DFT results

HfTaN (P3m1); r2SCAN; density ρ: 14.50 g/cm³; decomposition energy (negative if stable): 78 meV/atom; cohesive energy of the solid: 7.57 eV/atom; total DOS at the Fermi energy: 0.20 per eV per atom
Ag2MgSiS4 (I-42m); r²SCAN+rVV10; density ρ: 3.85 g/cm³; decomposition energy (negative if stable): 42 meV/atom; cohesive energy of the solid: 3.91 eV/atom
Heusler Pd<sub>2</sub>MnIn; r2SCAN; density ρ: 9.80 g/cm³; decomposition energy (negative if stable): -4 meV/atom; cohesive energy of the solid: 4.02 eV/atom; total DOS at the Fermi energy: 0.41 per eV per atom
LiNb<sub>2</sub>O<sub>5</sub> (P1); r2SCAN; density ρ: 4.89 g/cm³; decomposition energy (negative if stable): 59 meV/atom; cohesive energy of the solid: 6.32 eV/atom
Zn<sub>3</sub>InGaO<sub>6</sub> (R3m); r2SCAN; density ρ: 6.13 g/cm³; decomposition energy (negative if stable): 14 meV/atom; cohesive energy of the solid: 4.22 eV/atom
Au<sub>3</sub>Cd (Pm-3m); r2SCAN; density ρ: 16.20 g/cm³; decomposition energy (negative if stable): -5 meV/atom; cohesive energy of the solid: 2.99 eV/atom; total DOS at the Fermi energy: 0.29 per eV per atom
Sr4LaO(BO3)3 (Cm); r2SCAN; density ρ: 4.31 g/cm³; decomposition energy (negative if stable): 9 meV/atom; cohesive energy of the solid: 6.39 eV/atom
ZnBe<sub>2</sub>Te<sub>3</sub> (Imm2); r²SCAN+rVV10; density ρ: 5.34 g/cm³; decomposition energy (negative if stable): 9 meV/atom; cohesive energy of the solid: 3.30 eV/atom
stannite-type copper magnesium tin sulfide; r²SCAN+rVV10; density ρ: 4.07 g/cm³; decomposition energy (negative if stable): 29 meV/atom; cohesive energy of the solid: 3.95 eV/atom
MnFeO3 (Ibca); r²SCAN+U; density ρ: 5.00 g/cm³; decomposition energy (negative if stable): 17 meV/atom; vs lab value: MnFeO3 (bixbyite, Ia-3): density 5.032 g/cm³ (X-ray)
Mg<sub>2</sub>HgZnSe<sub>4</sub> (I-42m); r²SCAN+rVV10; density ρ: 5.09 g/cm³; decomposition energy (negative if stable): 29 meV/atom; cohesive energy of the solid: 3.09 eV/atom
Li<sub>5</sub>ReO<sub>5</sub> (C2/m); r2SCAN; density ρ: 4.86 g/cm³; decomposition energy (negative if stable): 41 meV/atom; cohesive energy of the solid: 4.71 eV/atom
Hg<sub>5</sub>Re<sub>2</sub>O<sub>10</sub> (P2<sub>1</sub>/c); r²SCAN+rVV10; density ρ: 8.77 g/cm³; decomposition energy (negative if stable): -30 meV/atom; cohesive energy of the solid: 3.98 eV/atom
Cu2CdGeSeS3 (Cm); r2SCAN; density ρ: 4.92 g/cm³; decomposition energy (negative if stable): 14 meV/atom; cohesive energy of the solid: 3.51 eV/atom
PdIrO<sub>4</sub> (P2/m); r2SCAN; density ρ: 9.39 g/cm³; decomposition energy (negative if stable): -20 meV/atom; cohesive energy of the solid: 4.48 eV/atom; total DOS at the Fermi energy: 0.12 per eV per atom
GeAsSe (Pnna); r²SCAN+rVV10; density ρ: 4.88 g/cm³; decomposition energy (negative if stable): -23 meV/atom; cohesive energy of the solid: 3.48 eV/atom; vs lab value: density 5.03 g/cm³ (X-ray density, X-ray diffraction)
spinel ZnFeCrO<sub>4</sub> (Imma); r2SCAN; density ρ: 5.37 g/cm³; decomposition energy (negative if stable): 13 meV/atom; cohesive energy of the solid: 4.95 eV/atom
SrAgP (P63/mmc); r2SCAN; density ρ: 5.37 g/cm³; decomposition energy (negative if stable): -56 meV/atom; cohesive energy of the solid: 3.57 eV/atom
Li6UPd12 (R-3, No. 148); r2SCAN; density ρ: 9.12 g/cm³; decomposition energy (negative if stable): 37 meV/atom; cohesive energy of the solid: 3.79 eV/atom; total DOS at the Fermi energy: 0.30 per eV per atom
Nd4Cd3 (R-3); r2SCAN; density ρ: 7.41 g/cm³; decomposition energy (negative if stable): 38 meV/atom; total DOS at the Fermi energy: 1.07 per eV per atom
ScPdGa (Pnma); r2SCAN; density ρ: 7.09 g/cm³; decomposition energy (negative if stable): -45 meV/atom; cohesive energy of the solid: 4.54 eV/atom; total DOS at the Fermi energy: 0.45 per eV per atom
La<sub>4</sub>Ru<sub>3</sub> (I-43d); r2SCAN; density ρ: 8.19 g/cm³; decomposition energy (negative if stable): 153 meV/atom; cohesive energy of the solid: 5.07 eV/atom; total DOS at the Fermi energy: 0.23 per eV per atom
stannite Cu<sub>2</sub>HgSnSe<sub>4</sub>; r2SCAN; density ρ: 6.41 g/cm³; decomposition energy (negative if stable): -1 meV/atom; cohesive energy of the solid: 3.04 eV/atom; total DOS at the Fermi energy: 0.01 per eV per atom; vs lab value: density 6.47 g/cm³ (tetragonal, experimental density)
CaAcPt<sub>4</sub> (F-43m); r2SCAN; density ρ: 14.55 g/cm³; decomposition energy (negative if stable): 8 meV/atom; cohesive energy of the solid: 5.79 eV/atom; total DOS at the Fermi energy: 0.71 per eV per atom
Li<sub>2</sub>SnGeS<sub>4</sub> (I-42m); r²SCAN+rVV10; density ρ: 3.45 g/cm³; decomposition energy (negative if stable): 30 meV/atom; cohesive energy of the solid: 3.76 eV/atom
Rh<sub>2</sub>Se<sub>3</sub> (Pbcn); r²SCAN+rVV10; density ρ: 8.11 g/cm³; decomposition energy (negative if stable): -17 meV/atom; cohesive energy of the solid: 4.47 eV/atom; total DOS at the Fermi energy: 0.06 per eV per atom
Y<sub>2</sub>ZnN (Cmcm); r2SCAN; density ρ: 5.68 g/cm³; decomposition energy (negative if stable): 87 meV/atom; cohesive energy of the solid: 4.72 eV/atom; total DOS at the Fermi energy: 0.44 per eV per atom
actinium nitride (P6<sub>3</sub>mc); r2SCAN; density ρ: 8.02 g/cm³; decomposition energy (negative if stable): -173 meV/atom; cohesive energy of the solid: 5.45 eV/atom
TlCuZrSe<sub>3</sub> (Cmcm); r2SCAN; density ρ: 6.84 g/cm³; decomposition energy (negative if stable): -19 meV/atom; cohesive energy of the solid: 4.24 eV/atom
TiMn<sub>2</sub>B<sub>4</sub> (Immm); r2SCAN; density ρ: 5.60 g/cm³; decomposition energy (negative if stable): 30 meV/atom; cohesive energy of the solid: 5.83 eV/atom; total DOS at the Fermi energy: 0.26 per eV per atom
Sc<sub>3</sub>Bi<sub>2</sub>Te (C2/m); r²SCAN+rVV10; density ρ: 7.16 g/cm³; decomposition energy (negative if stable): 19 meV/atom; cohesive energy of the solid: 4.37 eV/atom; total DOS at the Fermi energy: 0.40 per eV per atom
K<sub>4</sub>CdP<sub>2</sub> (R-3m); r2SCAN; density ρ: 2.17 g/cm³; decomposition energy (negative if stable): -68 meV/atom; cohesive energy of the solid: 2.08 eV/atom